Computed values

crystal; space group; case; theory; result; experiment
NaSr4LaTi4V2N12; P4mm, no. 99; -; DFT-PBEsol; cell volume per atom 14 Å3/atom; -
Al2CO; I-42d; -; diffusion Monte Carlo on cohesion (with LDA's fixed nodes, against r²SCAN); ΔE_coh (DMC − DFT) -0.05 eV/atom; -
Co6RhPt; P-6m2, no. 187; (10-10) surface plane; DFT-r2SCAN; E_surf 2.1 J/m2; -
RePdP2; Pmc21; -; r²SCAN+rVV10; cell volume per atom 14 Å3/atom; -
Ag2NbO3; Pma2, no. 28; -; DFT-r2SCAN; cell volume per atom 15 Å3/atom; -
MnFe2F8; Cmmm, no. 65; (110) surface plane; r²SCAN+U; E_surf 0.4 J/m2; -
CrHfO5; Pnnm; -; r²SCAN+rVV10; formation energy -2.6 eV/atom; -
Cs2ZnOF2; Cmcm, no. 63; -; GW (G₀W₀@HSE06); computed bandgap 5.3 eV; -
Mn2AlSn3Si3; Cmcm; u: 6.6, double counting: fixed, bands: pbesol, kelvin: 600; PBEsol+DMFT at 600 K with U = 6.6 eV and a fixed double counting, paramagnetic; "DMFT-calculated electronic gap of the paramagnet 0.0 eV; DMFT mass enhancement 1/Z 1.17; Sommerfeld coefficient γ per formula unit from DMFT 10.7 mJ/(mol K²); largest persistent on-site moment along one axis in the paramagnetic DMFT solution 0.18 μ_B; maximum root-mean-square z component of the instantaneous local moment in DMFT 1.76 μ_B"; -
LuCuO3; P6_3cm, no. 185; -; r²SCAN+U; "ρ 8.14 g/cm³; formation energy ΔEcp relative to the most competing phases 80 meV atom⁻¹; density of states at the Fermi energy 0.10 per eV per atom"; -
HfAlC; P4/nmm, no. 129; -; DFT-r2SCAN; "ρ 8.78 g/cm³; formation energy ΔEcp relative to the most competing phases 58 meV atom⁻¹; cohesive energy 6.54 eV/atom; density of states at the Fermi energy 0.22 per eV per atom"; -
rock-salt CaS; Fm-3m; -; DFT-HSE06; computed lowest direct bandgap 4.32 eV; smallest direct gap = 5.3 eV